First-principles data

Crystal & System & Method & Remark & Mean ICOHP in the unmodified structure for the back bonds to Nb that remain intact when surface N binds 3 added H and is lifted [eV] & Average ICOHP(N–Nb) after modification over the back bonds that remain intact for a lifted surface N bound to 3 added H [eV] \\
\hline
bare NbN(100) following hydrogen adsorption, 10.3 × 10¹⁴ cm⁻² H added & 0.78 nm² supercell & r2SCAN+rVV10 & a rebuilt layer, which a real surface needn't reach; from a provisional projection & -3.48 & -3.15 \\